At the rev-vdW-DF2 level, Al-substituted CoSi₂(110) (one Co replaced in the terminating Co/Si plane) shows an Al z-coordinate relative to the top atoms of the clean slab (positive towards vacuum) of 0.55 Å, a shift of Al from its lattice site of 0.55 Å, a nearest Al–Si separation of 2.59 Å, an Al Bader charge of 1.23 e and a maximum host-atom displacement of 0.28 Å.